Computed values

We ran PBE on Sc2GeSiO7 (Cm) (+0.8% biaxial strain in the (010) plane) and found that its strain energy per atom is 0.975 meV per atom and its average in-plane stress (tensile positive) is 1.713 GPa.
We ran PET-OMat-S (machine-learned potential) on Ni3Al2 (P4/mmm) (+2.25% biaxial strain in the (001) plane) and found that its V/N is 11.9 Å^3/atom.